Calculated properties

compound	system	method	remark	¹⁷O quadrupolar coupling constant C_Q [MHz]
amorphous InGaZnO4	O atom (bonded to 1 In and 2 Ga; 3.19 Å from the defect) at interstitial H (charge +1; as a hydroxyl; nearest metals Ga at 2.4 Å, Ga at 2.6 Å, In at 2.7 Å, In at 2.8 Å and In at 2.8 Å)	HSE06 on r2SCAN geometries	such values missed their lab check; a learned potential made the glass; the sign means little, as η is near 1	-4.15